Calculated properties

crystal  space group  system  functional  remark  result
Li₅In₂SbTe₂S₆  No. 3  -  r²SCAN+rVV10  -  V/N 24.2 Å³ per atom
V₂CuAl₅  No. 123  -  r2SCAN  the magnetic order is undecided  largest atomic magnetic moment 1.12 Bohr magnetons; J_s 0.19 T; Fermi-level spin polarization magnitude 83 %; energetic preference for ferromagnetism over the lowest-lying alternative ordering 4 meV per magnetic atom
Ru2ZrPb  Fm-3m  -  r2SCAN  -  E_form -0.34 eV/atom
FeSi6P4  P1  -  r2SCAN  -  E_form -0.10 eV/atom
Sc₇Ta₈N₁₆  No. 166  -  r2SCAN  -  bulk modulus 258 GPa
La29As24Te4Se3  C2/m  -  r²SCAN+rVV10  -  E_form -1.87 eV/atom
B₉C₂N₉  No. 6  -  r²SCAN+rVV10  -  elastic shear modulus 103 GPa; Young modulus 252 GPa
TaTc24Sn4  I-43m  no spin  r2SCAN  -  E_form -0.03 eV/atom
KNaSn₂O₃  No. 198  -  r²SCAN+rVV10  -  bulk modulus 33 GPa
CaY₄W₂O₁₂(112̄) surface  No. 12  -  r2SCAN  -  surface energy 0.97 J/m^2
AgGa₆Br₆Cl₅  No. 1  -  DD-RSH-CAM with spin-orbit coupling  -  computed bandgap 2.92 eV
Pr₃Tb₃Al₂Br₆  No. 69  -  r²SCAN+rVV10  4f moments left out  net magnetic moment μ 0.00 μB/atom
ScHf₈TiN₁₂  No. 8  -  r2SCAN  -  E_form -1.90 eV/atom
NaHf5Ti2Si7Te7  Cc  -  r2SCAN  -  elastic shear modulus 19 GPa; Young modulus 48 GPa
CoCuBeSi  No. 216  -  r2SCAN  -  largest atomic magnetic moment 0.66 Bohr magnetons; J_s 0.00 T; Fermi-level spin polarization magnitude 0.00 %; energetic preference for ferromagnetism over the lowest-lying alternative ordering -19 meV per magnetic atom
Ti₃O₃N₂  No. 63  -  HSE06  -  net magnetic moment μ 0.00 μB/atom
TlGa₁₅As₁₆(311) surface  No. 217  -  r2SCAN  -  surface energy 0.87 J/m^2
MgAl₂GeP₄  No. 31  -  the study of doping limits (r²SCAN, against HSE06's band edges)  -  E_F − E_V at the p-type doping limit 0.86 eV; n-type pinning energy below the CBM 0.49 eV; min(n-type doping limit below CBM, p-type doping limit above VBM) 0.49 eV
MnPt  No. 62  -  r2SCAN  -  elastic shear modulus 62 GPa; Young modulus 165 GPa
Mg₄In₅(190) surface  No. 65  -  r²SCAN+rVV10  -  electron work function 3.86 eV
GdSb12As10PTe36  Cm  -  r²SCAN+rVV10  -  crystallographic density D_x 6.14 g/cm3; formation energy ΔE_cp relative to the most competing phases 33 meV/atom; cohesive energy 2.81 eV/atom
Y2Co3Ga  P63/mmc  (10-12) surface  RPBE  -  ΔE_N (RPBE) -1.28 eV
Na₁₃Ta₃W₂Se₂₀  No. 9  -  r²SCAN+rVV10  -  E_form -1.00 eV/atom
Ba₆NiBi₂  No. 38  -  r2SCAN  -  E_form -0.56 eV/atom